Simulation summary

When a (11-20) slab of ThMo6As2Te6 [#148] is calculated with RPBE, the hydrogen adsorption energy calculated with the RPBE functional is -0.05 eV.
We ran RPBE on the (110) surface of Cu5Zn8 [I-43m] (remark: relaxed again to a volume 9% larger than its try's) and found that its hydrogen adsorption energy calculated with the RPBE functional is 0.09 eV, its DFT-RPBE OH adsorption energy is 0.06 eV and its RPBE ΔΔE_ads (H − OH) is 0.03 eV.
We ran RPBE on a (001) slab of BaMgSi (barium magnesium silicide) [#129] and found that its hydrogen adsorption energy calculated with the RPBE functional is 0.36 eV, its oxygen adsorption energy calculated with the RPBE functional is -0.72 eV and its DFT-RPBE ΔΔE_ads(H − O) is 1.09 eV.
When a (01-14) slab of Y6GeTe5 [#164] is calculated with RPBE, the hydrogen adsorption energy calculated with the RPBE functional is 0.05 eV.
We ran RPBE on a (001) slab of Ni2TlP2 (nickel thallium phosphide) [#139] and found that its hydrogen adsorption energy calculated with the RPBE functional is 0.37 eV, its sulfur adsorption energy calculated with the RPBE functional is -0.17 eV and its DFT-RPBE ΔΔE_ads(H − S) is 0.54 eV.
We ran RPBE on a (0001) slab of Rh4Pd3 intermetallic [#166] and found that its hydrogen adsorption energy calculated with the RPBE functional is -0.20 eV.
We ran RPBE on a (11-20) slab of Mg3Pt5B (magnesium platinum boride) [#189] and found that its hydrogen adsorption energy calculated with the RPBE functional is -0.57 eV.
When a (010) slab of Zr5Pd5Cu2Au8 intermetallic [#13] is calculated with RPBE, the hydrogen adsorption energy calculated with the RPBE functional is -0.17 eV.
When a (100) slab of SrRhGe3 (strontium rhodium germanide) [#107] is calculated with RPBE, the hydrogen adsorption energy calculated with the RPBE functional is -0.10 eV.
When a (012) slab of NiPt3Si4 (nickel platinum silicide) [#11] is calculated with RPBE, the hydrogen adsorption energy calculated with the RPBE functional is -0.64 eV, the sulfur adsorption energy calculated with the RPBE functional is -0.77 eV and the DFT-RPBE ΔΔE_ads(H − S) is 0.13 eV.
When a (100) slab of TaRh6In5 intermetallic [#65] is calculated with RPBE, the hydrogen adsorption energy calculated with the RPBE functional is -0.43 eV, the sulfur adsorption energy calculated with the RPBE functional is -2.07 eV and the DFT-RPBE ΔΔE_ads(H − S) is 1.65 eV.
When a (0001) slab of Co2CuTe (cobalt copper telluride) [#164] (slab: large) is calculated with RPBE, the hydrogen adsorption energy calculated with the RPBE functional is 0.56 eV, the DFT-RPBE CO adsorption energy is -0.75 eV and the RPBE ΔΔE_ads (H − CO) is 1.31 eV.
We ran RPBE on a (001) slab of Rh3ZnGeTe [#129] (slab: large) and found that its hydrogen adsorption energy calculated with the RPBE functional is 0.23 eV, its DFT-RPBE OOH adsorption energy is 4.51 eV and its RPBE ΔΔE_ads (H − OOH) is -4.28 eV.
When a (01-11) slab of MgPd2Zn2 intermetallic [#164] is calculated with RPBE, the hydrogen adsorption energy calculated with the RPBE functional is -0.11 eV.
When the (100) surface of Cu9Al7Te16 [P-4] is calculated with RPBE, the hydrogen adsorption energy calculated with the RPBE functional is -0.06 eV, the DFT-RPBE CO adsorption energy is -0.49 eV and the RPBE ΔΔE_ads (H − CO) is 0.43 eV.
When a (001) slab of Mg2Ti3Pd17Au6 intermetallic [#123] is calculated with RPBE, the hydrogen adsorption energy calculated with the RPBE functional is 0.07 eV, the DFT-RPBE OH adsorption energy is -0.16 eV and the RPBE ΔΔE_ads (H − OH) is 0.23 eV.
We ran RPBE on a (110) slab of Cs4Hg2Br3 (cesium mercury bromide) [#123] (remark: relaxed again to an a axis 10% longer than its try's) and found that its hydrogen adsorption energy calculated with the RPBE functional is 0.45 eV.
When a (001) slab of Ba5In4Se3 (barium indium selenide) [#139] is calculated with RPBE, the hydrogen adsorption energy calculated with the RPBE functional is 0.18 eV.
We ran RPBE on a (100) slab of CaZr20Nb6N27 (calcium zirconium niobium nitride) [#225] and found that its hydrogen adsorption energy calculated with the RPBE functional is 0.00 eV.
We ran RPBE on the (112) surface of WZnGa2 [I4/mmm] (slab: large) and found that its hydrogen adsorption energy calculated with the RPBE functional is -0.62 eV.
When a (001) slab of AuHf30SbC15TeBr28 [#8] is calculated with RPBE, the hydrogen adsorption energy calculated with the RPBE functional is -0.49 eV.
We ran RPBE on a (001) slab of HfTa2Hg intermetallic [#129] and found that its hydrogen adsorption energy calculated with the RPBE functional is 0.42 eV, its DFT-RPBE OH adsorption energy is 0.73 eV and its RPBE ΔΔE_ads (H − OH) is -0.31 eV.
When the (011) surface of RuIrP2 [P21/m] is calculated with RPBE, the hydrogen adsorption energy calculated with the RPBE functional is -0.10 eV.
When a (001) slab of ZrSiAs [#129] is calculated with RPBE, the hydrogen adsorption energy calculated with the RPBE functional is -0.21 eV.
We ran RPBE on the (100) surface of NbO [Pm-3m] (slab: large) and found that its hydrogen adsorption energy calculated with the RPBE functional is -0.46 eV.
When the (0001) surface of CoRu3 [P63/mmc] is calculated with RPBE, the hydrogen adsorption energy calculated with the RPBE functional is -0.54 eV, the DFT-RPBE OH adsorption energy is -0.12 eV and the RPBE ΔΔE_ads (H − OH) is -0.42 eV.
We ran RPBE on a (001) slab of NiCu16ZnGe6 (nickel copper zinc germanide) [#6] and found that its hydrogen adsorption energy calculated with the RPBE functional is -0.18 eV.
When a (001) slab of La17Se24 (lanthanum selenide) [#82] is calculated with RPBE, the hydrogen adsorption energy calculated with the RPBE functional is -0.06 eV, the nitrogen adsorption energy calculated with the RPBE functional is 0.03 eV and the DFT-RPBE ΔΔE_ads(H − N) is -0.09 eV.
We ran RPBE on a (011) slab of Ru3OsP4 (ruthenium osmium phosphide) [#6] and found that its hydrogen adsorption energy calculated with the RPBE functional is -0.28 eV.
When a (210) slab of YbAgGa2 intermetallic [#62] is calculated with RPBE, the hydrogen adsorption energy calculated with the RPBE functional is -0.15 eV.
When the (0001) surface of Mg2PtSi [P63/mmc] is calculated with RPBE, the hydrogen adsorption energy calculated with the RPBE functional is -0.39 eV, the DFT-RPBE CO adsorption energy is -0.84 eV and the RPBE ΔΔE_ads (H − CO) is 0.44 eV.
When a (100) slab of TiCu5In2 intermetallic [#123] (slab: large) is calculated with RPBE, the hydrogen adsorption energy calculated with the RPBE functional is -0.37 eV.